Calculated properties

According to r2SCAN, θ-CuAl2(001)/WC-type TaN(0001) coincidence interface with Al and N terminations respectively, Mn on an Al site (optimal segregation site, A = 1.08 nm² per solute, coincidence lattice of 3:15 surface meshes, azimuthal rotation 15°, TaN strained by 0.1% and -3.7%) (remark: an idealized interface, with no sites tried inside the TaN) has a distance from the Mn solute to the nearest Cu atom of 2.52 angstrom, a distance from the Mn solute to the nearest Al atom of 2.57 angstrom, a Bader charge of solute Mn of -0.39 e, an atomic magnetic moment of the Mn solute, Hirshfeld partitioning of 3.34 Bohr magnetons and a Voronoi cell volume of the Mn solute of 15.0 Å³.